## LiFeO2 (space group I41/amd), up-down-up-down spin configuration
LDA results
remark: doubtful
largest atomic spin magnetic moment: 2.321 Bohr magnetons
energy difference E − E(ferromagnetic start): 118.5 meV per Fe atom
experimental value: LiFeO2 (tetragonal, I41/amd): ordered moment 4.5 μB (for Fe, 77 K)